Calculated properties

Compound & Symmetry & System & Functional & Remark & Substitution energy E$_{sub}$ [eV] \\
\hline
Ca$_{2}$Pt$_{9}$Sr & R$\bar{3}$m, No. 166 & zirconium atom occupying a strontium lattice site ($\mathrm{Zr_{Sr}}$), 1 of 4 replaced & vdW-DF2 & doubtful: it includes the strain energy of another functional's geometry & 1.34 \\
Ni3Sn-type InTi$_{3}$ & - & manganese atom occupying a titanium lattice site ($\mathrm{Mn_{Ti}}$), 1 of 18 replaced & PET-OMat-S (machine-learned potential) & - & 0.54 \\
HgSeTeZn & P$\bar{4}$m2, No. 115 & cadmium atom occupying a zinc lattice site ($\mathrm{Cd_{Zn}}$) (next to 4 Te), 1 of 8 replaced & MACE-MPA-0 (machine-learned potential) & - & 0.10 \\
cubic magnesium germanide & - & lutetium atom occupying a magnesium lattice site ($\mathrm{Lu_{Mg}}$), 1 of 32 replaced & optB86b-vdW & doubtful: it includes the strain energy of another functional's geometry & -0.20 \\
BeLi$_{2}$SiTe$_{4}$ & I$\bar{4}$, No. 82 & sodium atom occupying a lithium lattice site ($\mathrm{Na_{Li}}$) (site 1 of 2), 1 of 8 replaced & DFT-HSE06 & doubtful: it includes the strain energy of another functional's geometry & 0.49 \\
zinc sulphide & Cm, No. 8 & germanium atom occupying a sulfur lattice site ($\mathrm{Ge_{S}}$) (site 4 of 5), 1 of 20 replaced & DFT-HSE06 & doubtful: it includes the strain energy of another functional's geometry & 4.69 \\
Hf3NbS8 & P-3m1 & Br substituting for S (site 3 of 4), 1 in 24 & rVV10 & - & 0.27 \\
Ge$_{2}$Mg$_{6}$Sr & P4/mmm, No. 123 & gallium atom occupying a germanium lattice site ($\mathrm{Ga_{Ge}}$), 1 of 8 replaced & DFT-PBEsol & - & 0.23 \\
Au$_{2}$LaZn$_{2}$ & I4/mmm, No. 139 & magnesium atom occupying a zinc lattice site ($\mathrm{Mg_{Zn}}$), 1 of 10 replaced & r2SCAN-L & doubtful: it includes the strain energy of another functional's geometry & -0.27 \\
HfZrTi2S8 & - & Sn substituting for Ti in a sheet, 1 in 6 & optB88-vdW & doubtful: it includes the strain energy of another functional's geometry & 3.88 \\
Ge5Si & R32 & C substituting for Si, 1 in 8 & r2SCAN+SOC & doubtful: it includes the strain energy of another functional's geometry & 2.00 \\
CN$_{5}$Nb$_{4}$Ti$_{2}$ & P1, No. 1 & phosphorus atom occupying a nitrogen lattice site ($\mathrm{P_{N}}$) (site 1 of 5), 1 of 15 replaced & SevenNet-l3i5 (machine-learned potential) & - & 1.51 \\
AlFeMnMoV & R3m, No. 160 & gallium atom occupying an aluminum lattice site ($\mathrm{Ga_{Al}}$), 1 of 7 replaced & DFT-HSE06 & - & 0.47 \\
InZr$_{5}$ & P$\bar{6}$2m, No. 189 & cadmium atom occupying an indium lattice site ($\mathrm{Cd_{In}}$), 1 of 6 replaced & DFT-r2SCAN & - & 0.76 \\
S$_{2}$SnTe$_{2}$Zr & P3m1, No. 156 & tungsten atom occupying a tin lattice site ($\mathrm{W_{Sn}}$) (next to 6 Te), 1 of 8 replaced & rVV10 & - & 0.72 \\
Ga$_{2}$Sn$_{3}$Sr$_{3}$ & P2$_{1}$/m, No. 11 & zinc atom occupying a tin lattice site ($\mathrm{Zn_{Sn}}$) (9-fold site), 1 of 12 replaced & MACE-MPA-0+D3(BJ) (machine-learned potential) & - & 0.92 \\
NbW$_{7}$ & P4/mmm, No. 123 & hafnium atom occupying a niobium lattice site ($\mathrm{Hf_{Nb}}$), 1 of 4 replaced & optB88-vdW & doubtful: it includes the strain energy of another functional's geometry & 0.08 \\
Cu$_{4}$SbSn & F$\bar{4}$3m, No. 216 & magnesium atom occupying a tin lattice site ($\mathrm{Mg_{Sn}}$), 1 of 4 replaced & PET-OMat-S (machine-learned potential) & - & -1.12 \\
B$_{3}$Fe$_{7}$ & P6$_{3}$mc, No. 186 & carbon atom occupying a boron lattice site ($\mathrm{C_{B}}$), 1 of 12 replaced & MACE-MPA-0 (machine-learned potential) & - & 1.05 \\
SnGe5Te6 & Pm & C substituting for Ge (site 3 of 3), 1 in 10 & DFT-HSE06 & doubtful: it includes the strain energy of another functional's geometry & 4.47 \\
Ag$_{2}$CdS$_{4}$Si & Pmn2$_{1}$, No. 31 & arsenic atom occupying a sulfur lattice site ($\mathrm{As_{S}}$) (site 1 of 3), 1 of 16 replaced & DFT-PBEsol & - & 1.75 \\
chalcopyrite copper aluminium diselenide & - & scandium atom occupying a copper lattice site ($\mathrm{Sc_{Cu}}$), 1 of 8 replaced & BEEF-vdW & doubtful: it includes the strain energy of another functional's geometry & 0.43 \\
MgSc3Ru2 & P4/mmm & Pt substituting for Ru, 1 in 8 & DFT-PBEsol & - & -1.46 \\
MgCdS2 & P-4m2 & Zn substituting for Mg, 1 in 8 & MACE-MPA-0 (machine-learned potential) & - & 1.30 \\
C$_{2}$SiTi$_{3}$ & P6$_{3}$/mmc, No. 194 & lead atom occupying a silicon lattice site ($\mathrm{Pb_{Si}}$), 1 of 8 replaced & PET-OMat-S (machine-learned potential) & - & 1.31 \\
Mo$_{2}$NbReS$_{8}$ & Pmm2, No. 25 & phosphorus atom occupying a sulfur lattice site ($\mathrm{P_{S}}$) (next to 1 Mo and 2 Re), 1 of 16 replaced & PET-MAD-S 1.6 (machine-learned potential) & doubtful: it includes the strain energy of another functional's geometry & 0.69 \\
4Ha-tantalum diselenide & - & phosphorus atom occupying a selenium lattice site ($\mathrm{P_{Se}}$) (site 1 of 4), 1 of 24 replaced & PET-OMAD-S (machine-learned potential) & doubtful: it includes the strain energy of another functional's geometry & 1.34 \\
ordered Cd$_{0.25}$Zn$_{0.75}$Te & R3m, No. 160 & gallium atom occupying a cadmium lattice site ($\mathrm{Ga_{Cd}}$), 1 of 4 replaced & DFT-PBEsol & - & 0.88 \\
NbRhTaTi & F$\bar{4}$3m, No. 216 & molybdenum atom occupying a tantalum lattice site ($\mathrm{Mo_{Ta}}$), 1 of 8 replaced & PET-OMAD-S (machine-learned potential) & - & 0.30 \\
C$_{2}$Ge$_{5}$Si$_{6}$Sn & P1, No. 1 & antimony atom occupying a germanium lattice site ($\mathrm{Sb_{Ge}}$) (site 1 of 5), 1 of 10 replaced & MACE-MPA-0 (machine-learned potential) & doubtful: it relaxed to a cell whose proportions differ from the given one's by over 8% & 0.46 \\
Ba$_{3}$O$_{7}$Sr$_{4}$ & Immm, No. 71 & selenium atom occupying an oxygen lattice site ($\mathrm{Se_{O}}$) (site 4 of 4), 1 of 14 replaced & AM05 & doubtful: it includes the strain energy of another functional's geometry & 2.57 \\
LiNi2P2 & I4/mmm & Mg substituting for Li, 1 in 5 & mBEEF & doubtful: it includes the strain energy of another functional's geometry & 0.18 \\